| Crystal | Space group | System | Functional | Result |
|---|---|---|---|---|
| CdPb₄S₄Te | I4/m, No. 87 | +0.5% uniaxial strain along [100] | hybrid DFT (HSE06) | theoretical band-gap energy 1.25 eV |
| Mn6Te5S | R3 | +0.8% uniaxial strain along [11-20] | DFT (PBEsol) | mean atomic volume 20.4 Å³ per atom |
| CuTlS2 | P-4m2 | - | MACE-MPA-0 (machine-learned potential) | Voigt–Reuss–Hill shear modulus 17.40 GPa; Young's modulus E in the Hill approximation 46.96 GPa; single-crystal elastic constant C11 82.98 GPa; single-crystal elastic constant C12 30.43 GPa; single-crystal elastic constant C13 42.44 GPa; single-crystal elastic constant C33 70.85 GPa |
| GaCa₂AgTe₄ | I4̄2m, No. 121 | - | MACE-MPA-0 (machine-learned potential) | bulk modulus K 30 GPa |